DFT results

At the r2SCAN+rVV10 level, ClF₃ on Ge(100)-(2×1) with each dimer atom capped by a single H (non-dissociative adsorption, θ = 0.78 nm⁻²) (remark: at best metastable, as a reacted form is lower in r2SCAN+rVV10) shows a closest bonding distance of adsorbate Cl to surface H of 1.69 angstrom and a largest Cl-F bond length change, adsorbed minus free molecule of 0.153 angstrom.